Simulation summary

Q: What does r2SCAN give for Tc substituting for Ga in cubic gallium monophosphide (net spin 0 μB at charge 0 and 1 μB at charge -1) (remark: from an extrapolated curve; such barriers missed their lab check, and real ones can be far lower)?
A: The height of the crossing point above the initial-state minimum in the configuration coordinate diagram, electron capture at q = 0 is 0.10 eV.

Q: What does TASK on r2SCAN+rVV10 geometries give for 2H-stacked MoS2 (P63/mmc) in which niobium substitutes for 2% of the molybdenum atoms (impurity density 3.7×10²⁰ cm⁻³) (bulk layered material, ordered neutral dopants, lattice constants fixed at pristine r2SCAN+rVV10 values, SOC neglected) (remark: not checked against measurements)?
A: The ε_v − ε_F for the undoped host with a jellium background at matched hole concentration is 0.252 eV.

Q: What does ωB97M-V//r2SCAN+rVV10 give for MgCp2 adsorbed on fluorinated α-Al2O3(0001), with 15.3 bridging F per nm² (molecular adsorption, coverage 0.73 nm⁻²) (remark: not checked against measurements)?
A: The E_slab+ads − E_slab − E_ads,free is -0.45 eV.

Task: estimate the RPBE result for a single antimony atom on the (0001) face of cobalt.
Answer: nearest-neighbour distance to Co at the saddle point for the most facile hop 2.49 angstrom, adatom height at the transition state of the easiest hop, relative to the clean surface's outermost atom 2.07 angstrom, Bader charge at the transition state for the most favourable hop 0.06 e and abs(m_s) of the adatom from Hirshfeld partitioning, saddle point of the lowest-barrier hop 0.12 Bohr magnetons

Q: What does HSE06 (relaxed in HSE06) give for vacancy–hydrogen complex with two H in one V_O in low-density amorphous InGaZnO4 (4.75 g/cm³) (remark: a learned potential made the glass; not checked against measurements; the RPA puts such levels lower in energy)?
A: The σ of ε(+2/0) over sites is 0.25 eV and the std. dev. of ε(+2/0) across sites, each charge state taken after any hop to lower energy is 0.20 eV.

Q: What does ωB97X-D3(BJ) give for the homogeneous gas reaction in which SiH3N(CH3)2 and Al(CH3)2Cl swap ligands to yield SiH2ClN(CH3)2 and AlH(CH3)2?
A: The singlet TS entropy relative to isolated reactants (T = 298 K, p = 1 bar) is -197.2 J/(mol K) and the zero-point energy correction to the activation enthalpy from separated reactants (singlet pathway) is 7.7 kJ mol⁻¹.

Q: What does PBE0-D3(BJ) give for gaseous Cu(hfac)(py) (hfac: hexafluoroacetylacetonato, py: pyridine)?
A: The μ is 8.64 D, the orbital energy of the HOMO is -6.00 eV, the calculated HOMO-LUMO energy gap is 3.85 eV, the zero-point energy (ZPE) is 415.7 kJ mol⁻¹, the standard molar entropy at 298 K is 595 J/(mol K) and the harmonic wavenumber of the strongest infrared band is 1183 1/cm.

Q: What does optB88-vdW//rev-vdW-DF2 give for the reaction SiBr3CH3* → SiBr2CH3* + Br* on W(110) (remark: not checked against measurements)?
A: The reaction energy E_rxn, non-interacting separate adsorbates is -2.57 eV.

Q: What does transition-state theory on r2SCAN+rVV10 give for the reaction [C4H9S]* + W(CO)6 → [C4H9S]W(CO)5* + CO at a full inhibitor layer of butanethiol (bound by BuSH → C4H9S* + ½ H2; 5.6 per nm²), less one molecule per cell, on clean TiN(100) surface (1.78 nm² surface unit cell, gas-phase pressure of 10 Pa) (remark: not checked against measurements; a higher saddle may lie on the way; an unconfirmed saddle; the reference layer relaxed to a lower form; with estimated vibrations)?
A: The log10 γ (γ = reaction probability per collision) at 250 °C is -30.5.

Q: What does ωB97X-D3(BJ) give for gaseous La(NH2)3⁻ (doublet, anion of: triamidolanthanum)?
A: The Hirshfeld charge on La is 0.16 e, the Hirshfeld partial charge of each amido group is -0.39 e, the net Hirshfeld spin population at the La site is 0.94 and the ρ_spin(Hirshfeld) per NH₂ ligand is 0.02.

Task: estimate the HSE06 on r2SCAN+rVV10 geometries result for a substrate-free HfO2 film 4 cation layers thick, cut parallel to the (001) plane of the non-polar Pbcn crystal (clean slab, indexed to a 4.9 × 5.7 × 5.2 Å bulk cell) (remark: not checked against measurements).
Answer: surface energy γ (mean of both faces) 1.6 J/m2, energy with respect to the bulk monoclinic (P21/c) phase 778.5 meV per cation, bulk energy of the parent phase with respect to monoclinic P21/c bulk 65.5 meV per cation and absolute difference in E_vac between the top and bottom surfaces 0.00 eV

Q: What does ωB97X-D3(BJ) give for the gas-phase addition of HCl to RuOF4 to form Ru(OH)ClF4 (remark: spin-contaminated)?
A: The S(products) − S(reactants) at 298 K and 1 bar is -115.0 J/(mol K) and the zero-point energy correction to the reaction enthalpy is 11.0 kJ mol⁻¹.

Q: What does r2SCAN give for Os on Si's site in β-Si3N4 in P63/m (net spin 0 μB at charge 0 and 1 μB at charge -1) (remark: the carrier changes its orbital on the way; from an extrapolated curve; such barriers missed their lab check, and real ones can be far lower)?
A: The height of the crossing point above the initial-state minimum in the configuration coordinate diagram, electron capture at q = 0 is 0.57 eV.

Q: What does r2SCAN give for an O atom (bonded to 2 Ga and 2 Zn at 1.89 to 2.24 Å) in amorphous multicomponent oxide with In, Ga and Zn cations in a mole ratio of 1:3:6 (undefected host, quenched structure no. 1) (remark: such values missed their lab check; a learned potential made the glass)?
A: The ¹⁷O quadrupolar coupling constant C_Q is -2.04 MHz and the asymmetry parameter η of the electric field gradient tensor is 0.56.

Q: What does r2SCAN+rVV10 give for the etch step (*O)3Si(OH) + HF(g) + NH3(g) → (*O)2SiF(OH) + *OH + NH3(g) (HF breaking the Si-O back bond, with NH3 as the proton's relay) on α-cristobalite SiO2(101) with 4.9 single silanols per nm² (1.63 nm² cell) (remark: the saddle covers only a later part of the step)?
A: The lower bound on ν‡, the imaginary frequency at the saddle point is 32 1/cm.

Task: estimate the harmonic transition-state theory on r2SCAN+rVV10//rev-vdW-DF2 result for the surface step AlH(N(CH3)2)* → AlH* + N(CH3)2* on the Al/Rh-terminated RhAl(110) surface (remark: the same calculation in rev-vdW-DF2 missed its lab check on barriers).
Answer: log10(k_f/s⁻¹) at 200 °C 0.5, log10(k_f/s⁻¹) at 300 °C 2.4, log10(k_f/s⁻¹) at 400 °C 3.7 and 300 °C reverse rate constant per site at unit coverages, log10(k/s⁻¹) 10.8